{"formula": "CsCl-type RuSi", "sg": "Pm-3m", "xc": "r²SCAN", "remark": "metallic, and in good metals electrons carry most of the heat", "electronic contribution to the thermal conductivity at 300 K (Wiedemann–Franz law) [W/m·K]": 160, "bulk-to-shear modulus ratio": 2.36, "compressional wave velocity [km/s]": 7.12, "transverse elastic wave velocity vt [km/s]": 3.71, "Debye velocity [km/s]": 4.15, "Debye characteristic temperature [K]": 534, "theoretical minimum κL [W/m·K]": 1.5}
{"formula": "C28H26N4O4", "sg": "P-1", "xc": "r2SCAN+rVV10", "average Bader volume of C [Å³]": 10.3, "average Bader volume of H [Å³]": 6.0, "average Bader volume of O [Å³]": 17.7, "average Bader volume of N [Å³]": 14.9}